Simulation summary

| compound | space group | functional | remark | near-Fermi-level density of states (DOS, window half-width ≈ 0.2 eV) [states/eV per atom] |
|---|---|---|---|---|
| InBC | P-6m2 | AM05 | doubtful | 0.272 |